At the PBEsol on HSE06 geometries level, an Y(Al) center in alpha-Al2O3 (charge +1, spin 1/2, about C1 symmetry, nucleus: O with 4 Al at 1.87 to 2.01 Å, 2.49 Å from the atom with the most spin) shows a ¹⁷O hyperfine coupling (Axx + Ayy + Azz)/3 of -6.92 MHz, a ¹⁷O anisotropic hfi parameter (A∥ − a)/2 of -18.3 MHz and a local spin population from Voronoi analysis of 0.113 electrons.
According to PBE0-D3(BJ)//ωB97X-D3(BJ), gaseous NF3 (name: nitrogen trifluoride) has a vertical ionisation energy (VIE) of 13.38 eV.
According to HSE06 (relaxed in HSE06), the fluorine-on-oxygen substitutional defect in amorphous indium-gallium-zinc oxide (In:Ga:Zn molar ratio of 1:4:1) (site: O, original coordination: 3 Ga (1.90, 1.90, 1.92 Å), Fermi level: CBM, reference states: ½F2 and ½O2) (remark: a learned potential made the glass; not checked against measurements; one site in one model; may include the glass's own relaxation) has an E_f (q = +1) of 0.06 eV.
According to a collision-limit estimate on PBE0-D3(BJ), the gas-phase reaction ZrBr → Zr + Br (remark: not checked against measurements; spin-orbit coupling is treated only roughly; a ground state's spin is unsure) has a log10 k∞ (s⁻¹), upper bound, 200 °C of -32.3, a log10 k∞ (s⁻¹), upper bound, 300 °C of -24.1 and a log10 k∞ (s⁻¹), upper bound, 400 °C of -18.4.
According to PBEsol + a wind-force scattering model, the impurity-diffusion jump of one hafnium atom into a neighboring tungsten vacancy in W (Im-3m) (jump distance 2.74 Å, fractional displacement (0.5, 0.5, 0.5)) (remark: the same calculation in r2SCAN missed its lab check; its sign is often wrong in transition metals) has a wind effective valence times resistivity, K, with the current parallel to the atomic jump (negative sign for a wind force along the electron flow) of 59 μΩ·cm.
At the r2SCAN+rVV10 level, the reaction H2 → H* + H* (dissociative adsorption) on (110)-oriented Mo surface carrying 50% of a monolayer of O in threefold hollows with 2×1 ordering (surface supercell of 1.12 nm²) shows a zero-point correction to Ea from the adsorbed state of -0.06 eV, a zero-point vibrational contribution to the energy of the activated complex, relative to the separated reactants of 0.05 eV, a zero-point vibrational contribution to ΔE_ads in the pre-reaction state of 0.11 eV and a ΔZPE of reaction (separated reactants → product) of 0.08 eV.
According to HSE06, C(O)-V(O) in MgO (in the most stable geometry along its diffusion pathway) (remark: the supercell may bias an open shell's anisotropy; not checked against measurements) has an algebraically smallest eigenvalue of Pij, the elastic dipole tensor, in the 0 charge state (positive if the crystal expands) of 7.8 eV, a second-largest principal component of the elastic dipole tensor for charge state 0 (positive if the defect expands the lattice) of 8.3 eV and a largest eigenvalue of the defect force-dipole tensor at charge 0 (positive when the defect expands the lattice) of 14.4 eV.
At the rev-vdW-DF2 level, HCN* dissociation to CH* and N* on C54-phase TiSi2(131) with mixed Si/Ti termination (indexed with a < b < c) (remark: this method missed its lab check) shows an apparent activation barrier, referenced to the gas-phase reactant of -1.44 eV.
At the ωB97M-V/SMD//B3LYP-D4 level, Si-Si bond cleavage in Si(OH)F2-SiH3 (a cluster model of silicon) by HF in aqueous solution (extra explicit waters: 3, etchant: 1 M, mechanism: associative) (remark: this method missed its lab check) shows a relative Gibbs energy of the post-reaction complex (25 °C, separated reactants as zero) of -93.4 kJ/mol.
According to CCSD(T)//PBE0-D3(BJ), the gas-phase reaction Zr(NH2)2(NMe2)2 → Zr(NH2)2(NMe2) + NMe2 (remark: not checked against measurements) has a BDE at 298 K of 367.6 kJ/mol.
At the B2GP-PLYP-D3(BJ)//ωB97X-D3(BJ) level, dissociative electron ionisation of isolated Ni(PF3) (products: Ni⁺, PF3, 2 e⁻) (remark: not checked against measurements) shows a thermodynamic energy threshold E_thr at 0 K of 10.09 eV.
According to LAK on r2SCAN geometries, an O atom (bonded to 1 In, 1 Ga and 1 Zn; 2.74 Å from the defect) at interstitial H (charge -1; as H on metal; nearest metals Ga at 1.6 Å, In at 2.9 Å, Zn at 2.9 Å, In at 3.1 Å and Zn at 3.1 Å) in amorphous InGaZnO4 with a low mass density of 4.75 g cm⁻³ (remark: such values missed their lab check; a learned potential made the glass; the structure isn't a minimum in HSE06; usually not the lowest form at this charge; includes a lasting rearrangement of the glass; the sign means little, as η is near 1) has an oxygen-17 quadrupolar coupling C_Q of -4.09 MHz.